## a-InGaZnO4 (low density, 5.53 g/cc), 96 O atoms, defect-free, quenched sample 2
r²SCAN results
remark: not checked against measurements; a learned potential made the glass
initial-state O 1s XPS shift (std. dev. over atoms): 0.35 eV
min. O 1s ΔEB (initial state, vs. mean): -0.81 eV
most positive initial-state O 1s chemical shift from the average binding energy of these oxygen atoms: 0.80 eV

## HfO2/SiO2 gate stack on Si(001), mean line of the regular O atoms inside the amorphous SiO2 on the channel's lower face in a stack
PBEsol on HSE06 geometries results
remark: one small model of the interface
spread (standard deviation) of initial-state 1s core-level shifts among oxygen atoms: 0.33 eV

## m-phase HfO2(001) on an amorphous SiO2 layer, mean line of the regular O atoms inside the amorphous SiO2 in a stack
PBEsol on HSE06 geometries results
remark: one small model of the interface
spread (standard deviation) of initial-state 1s core-level shifts among oxygen atoms: 0.17 eV